harmonic transition-state theory on RPBE//rev-vdW-DF2 predicts that the conversion of TaNBr2* + H* to TaNBr* + HBr* on the N termination of ε-TaN(10-11) (remark: only an estimate, as no saddle converged) has a log10 of the site-normalized forward rate constant in s⁻¹ at unit coverages, 200 °C of -12.8, a log10 of the site-normalized forward rate constant in s⁻¹ at unit coverages, 300 °C of -8.1 and a log10 of the site-normalized forward rate constant in s⁻¹ at unit coverages, 400 °C of -4.7. transition-state theory on ωB97M-V//r²SCAN+rVV10 gives (2,4-dimethylpentadienyl)(ethylcyclopentadienyl)ruthenium adsorbed on a full inhibitor layer of bis(dimethylamino)dimethylsilane (bound by SiMe2(NMe2)2 + H* → SiC4H12N* + C2H7N; 0.7 per nm²) on methyl-terminated amorphous SiO2 with residual OH (2.8 Si-CH3 and 1.4 OH per nm²), a model of SiOCH (cell footprint 1.45 nm²) (remark: not checked against measurements; one patch of a glass that a learned potential made; the slab may have a lower form; with estimated vibrations) an Arrhenius activation energy for molecular desorption (250 °C) of 0.73 eV, a base-10 logarithm of the rate constant for desorption of the intact molecule in s⁻¹ at 150 °C of 10.1, a base-10 logarithm of the rate constant for desorption of the intact molecule in s⁻¹ at 250 °C of 11.8 and a base-10 logarithm of the rate constant for desorption of the intact molecule in s⁻¹ at 350 °C of 12.9. HSE06 on r²SCAN geometries gives a Ga atom (neighbours O at 1.82, 1.84, 1.85 and 1.89 Å; nearest metal Ga at 3.10 Å; 4.08 Å from the defect) at interstitial H (charge 0; as H on metal; nearest metals Zn at 1.7 Å, Zn at 1.9 Å, Ga at 3.1 Å, Zn at 3.4 Å and Ga at 3.6 Å) in a-Ga-Zn-O (cation ratio Ga:Zn = 1:1) (remark: a learned potential made the glass; the structure isn't a minimum in HSE06; this method's Ga and In couplings were 30 to 70% too small in two measured radicals; the isotropic part lacks core polarization; this form is never the stable one in HSE06) an isotropic component of the ⁶⁹Ga hyperfine coupling tensor of -13.8 MHz, a principal value of A(⁶⁹Ga) with the smallest magnitude of -12.3 MHz, an intermediate-magnitude principal value of the ⁶⁹Ga hyperfine tensor of -14.2 MHz and a largest-magnitude ⁶⁹Ga A-tensor principal component of -14.8 MHz. hybrid DFT (HSE06) gives a platinum-on-magnesium substitution in rock-salt MgO (most stable configuration of each charge state) (remark: the supercell may bias an open shell's anisotropy; not checked against measurements) a biaxial strain coefficient of the defect formation energy ((001) plane, tensile positive), lowest value over all orientations, charge state +1, Fermi energy at the valence-band edge of -114 meV/%, a biaxial strain coefficient of the defect formation energy ((001) plane, tensile positive), highest value over all orientations, charge state +1, Fermi energy at the valence-band edge of 15 meV/%, a strain derivative of the defect formation energy for uniaxial stress along [110] (tensile strain positive), charge state +1, EF at the VBM, minimum over defect orientations of -55 meV/% and a maximum strain derivative of the defect formation energy over orientations, uniaxial tension along [110], charge state +1, Fermi level at the VBM of 7 meV/%. rev-vdW-DF2 gives Al/Sc-terminated Al3Sc(111) with adsorbed COH (remark: this method missed its lab check) a formation energy w.r.t. CH4(g) + H2O(g) + H2(g) of 2.15 eV. LAK on r²SCAN geometries predicts that an O atom (bonded to 3 In and 1 Ga at 2.09 to 2.38 Å) in amorphous In-Ga oxide (In:Ga = 3:1) (defect-free, quenched sample 4) (remark: such values missed their lab check; a learned potential made the glass; the sign means little, as η is near 1) has a ¹⁷O C_Q of 2.37 MHz. rev-vdW-DF2 predicts that the decomposition of surface-bound BH2Br to surface-bound BHBr and hydrogen adatom on Mo(321) (remark: this method missed its lab check) has a barrier height from the adsorbed reactant to the transition state of 0.61 eV and a transition-state level on the energy profile, with the gas-phase reactant as zero of -2.35 eV. PBE0-D3(BJ)//ωB97X-D3(BJ) gives the gas-phase dissociation MoCl2(CO) → MoCl(CO) + Cl (remark: not checked against measurements; a ground state's spin is unsure) a bond dissociation energy D_0 of 3.53 eV.